Simulation summary

Ni2FeSe6 in C2/m by r2SCAN+rVV10 -> partial DOS of Ni 3d states at EF per eV and Ni atom 0.16, partial DOS of Fe 3d states at EF per eV and Fe atom 0.70, partial DOS of Se 4p states at EF per eV and Se atom 0.23
amorphous HfSiO4, Ni on Hf's site by HSE06 hybrid DFT (remark: this method missed its lab check; a learned potential made the glass; often inside a band) -> 1σ site-to-site variation in the vertical trap level above EV, charge state change -2 to -3 0.26 eV
Ca2PtGe2 in P4/mbm by r2SCAN meta-GGA -> Vzz(Pt) 13.0 ×10²¹ V/m², asymmetry parameter of the electric field gradient at Pt 0.00
BeGeN2 in I-42d, Mn on Ge's site, in equilibrium with the phases into which the crystal would decompose by r2SCAN with HSE06 band edges -> formation energy (charge +3, Fermi level at VBM) 0.35 eV, formation energy (charge +2, Fermi level at VBM) -0.11 eV, formation energy (charge +1, Fermi level at VBM) -0.17 eV
BaAu4Bi in F-43m, 197Au Mössbauer spectroscopy by r2SCAN meta-GGA -> Mössbauer quadrupole splitting of gold -2.29 mm/s, Vzz(Au) -21.6 ×10²¹ V/m², asymmetry parameter of the electric field gradient at Au 0.00
Ba6Au2Ga in Fmmm by r2SCAN+rVV10 -> magnitude of the Ga spin magnetic moment with spin-orbit coupling 0.23 μ_B
Ba3AlF9 in Pnma, interstitial Al, in the growth that favours it most by r2SCAN with HSE06 band edges (remark: further charges may be stable) -> formation energy with the Fermi level at midgap -1.37 eV
rhombohedral SrCeN2(10-14) with a tetragonal NbP(001) overlayer by r2SCAN+rVV10 -> minimum distance across the interface d_min 3.01 Å, interface dipole (ID) 1.55 eV
cubic SiC2N4(100) with a B32 LiGa(100) overlayer by r2SCAN+rVV10 -> interface dipole (ID) 0.07 eV
C20H18O8 in P-1 by r2SCAN+rVV10 shifted to the HSE06 gap -> α_direct at λ = 589 nm 7.9 per μm
La2O2(O2) in C2/m, hole transport by HSE06 with spin–orbit coupling -> peak τ-scaled power factor σS²/τ at room temperature 23 ×10¹⁰ W/(m K² s), peak τ-scaled power factor σS²/τ at 600 K 35 ×10¹⁰ W/(m K² s), peak τ-scaled power factor σS²/τ at 900 K 38 ×10¹⁰ W/(m K² s)
Cu2AuAsS4 in I-42m by r2SCAN meta-GGA -> Vzz(Au) 12.5 ×10²¹ V/m², asymmetry parameter of the electric field gradient at Au 0.00